First-principles data

Compound	System	Theory	Remark	Energy of reactive adsorption from the gas phase, negative for exothermic adsorption [eV]
SiCl4 adsorbed on amorphous SiO2 with 4.1 Si-CH3 per nm²	coverage 0.69 per nm², reacted: split into SiCl3 (on O) and Cl (on Si), 1 Si-Cl bond opened	HSE06-D3//r2SCAN+rVV10	not checked against measurements; one small patch, and a learned potential made the glass; other products may be lower	-1.97
adsorbed Si2H6 on bare Co(0001)	coverage 1.19 per nm², reacted: split into Si2H4 (on Co) and 2 × H (on Co), 2 Si-H bonds opened	vdW-DF2	the same calculation in r2SCAN+rVV10 missed its lab check; other products may be lower	-1.36
Cl2 on the TiN(111) surface passivated by 1 ML of oxygen in the next nitrogen lattice sites, a third of it O-H groups and the rest bare O	coverage 1.08 per nm², reacted: split into 2 × Cl (on Ti), 1 Cl-Cl bond opened	r2SCAN+rVV10	not checked against measurements; an idealized termination; other products may be lower	-3.96
RuO4 on Si(111) whose top Si atoms each carry one CH3	coverage 0.87 per nm², reacted: split into RuOH (with H from the surface, on C) and 3 × O (on Si), 3 Ru-O bonds opened	r2SCAN+rVV10	not checked against measurements; other products may be lower	-4.45
adsorbed atomic F on GaN(10-10) with all top Ga sites NH2-terminated and all top N sites H-terminated (one per site)	coverage 1.01 per nm², reacted: on 1 Ga, H2N came loose from the slab, and in the surface 1 Ga-N bond opened	r2SCAN+rVV10	not checked against measurements; other products may be lower	-2.60
trimethyl(pyrrolidino)silane adsorbed on bare α-MoO3(010)	coverage 0.77 per nm², reacted: its Si on 1 O, rearranged, and in the adsorbate 1 Si-C bond opened and 1 C-N bond formed	RPBE-D3//r2SCAN+rVV10	not checked against measurements; electrons probably enter the slab's conduction band, so it's sensitive to the cell and method; other products may be lower	-2.06
Zn(C2H5)2 adsorbate on the bare Ti(0001) surface	coverage 0.84 per nm², reacted: split into ZnC2H5 (on Ti), C2H2 (on Ti) and 3 × H (on Ti), 1 Zn-C and 3 C-H bonds opened	r2SCAN+rVV10	this method missed its lab check; the slab's magnetism is unchecked; the slab's magnetism is probably much exaggerated; other products may be lower	-5.21
SiH(NMe2)3 adsorbed on bare Pt(111)	coverage 0.94 per nm², reacted: split into SiC6H18N3 (on Pt) and H (on Pt), 1 Si-H bond opened	vdW-DF2	the same calculation in r2SCAN+rVV10 missed its lab check; other products may be lower	-1.67
SiHMe3 adsorbed on Ir(111), with a quarter layer of O in fcc hollows (2×2)	coverage 0.98 per nm², reacted: split into SiC3H9 (on O) and H (on O), 1 Si-H bond opened	rev-vdW-DF2	not checked against measurements; other products may be lower	-2.22
MoO2Cl2 on a Ge(100)-(2×1) slab whose dimer atoms each carry one H	coverage 0.78 per nm², reacted: its Mo on 1 Ge, 1 of its O on 1 Ge, inserted into a surface bond, and in the surface 1 Ge-Ge bond opened	HSE06-D3//r2SCAN+rVV10	not checked against measurements; other products may be lower	-0.75
HBr on the bare (111) surface of bixbyite In2O3	coverage 0.56 per nm², reacted: split into Br (on In) and H (on O), 1 Br-H bond opened	RPBE-D3//r2SCAN+rVV10	not checked against measurements; other products may be lower	-2.54
adsorbed Cl2 on the hydroxylated (-111) surface of monoclinic ZrO2, with 4.5 bridging OH groups per nm²	coverage 0.75 per nm², reacted: split into Cl (on Zr) and OHCl (with OH from the surface, on Zr), 1 Cl-Cl bond opened	HSE06-D3//r2SCAN+rVV10	not checked against measurements; other products may be lower	-1.02